Simulation summary

Within HSE06, migration of the Ti vacancy in tetragonal SrTiO3 (q = -4) (remark: The elastic band doubled back on itself, so its highest point may not be the hop's lowest saddle; not checked against measurements) is found to have a migration barrier (one hop, over the second shortest distance, 3.91 Å) of 5.04 eV. Migration of the O vacancy in θ-Al2O3 (q = +2) was studied in CCSD(T) embedded in RPA+ (remark: not checked against measurements), where its migration barrier (one hop, over the shortest distance, 2.54 Å) equals 1.90 eV.